{"compound": "H₂CoO₂", "space_group": "C2/m, no. 12", "system": "Fe_{Co}, 1-in-10 replacement", "method": "LDA+U", "net magnetic moment of the simulation cell (spin only) [μB]": 1.003, "maximum local spin moment [μB]": 3.784}
{"compound": "TiNbGe2Si2", "space_group": "C2", "system": "(100) surface, 6.4 Å film", "method": "DFT-r2SCAN", "remark": "doubtful: the k-mesh, or the interpolation on it, may be too coarse", "density of states within about 0.2 eV of the Fermi energy [states/eV per atom]": 0.501}